Computed values

tetragonal Ag2MgSiTe4 (No. 121) / HSE / calculated smallest direct gap 1.427 eV
cubic AgCuRhTa (No. 216) / AM05 / cell volume per atom 14.8 Å^3/atom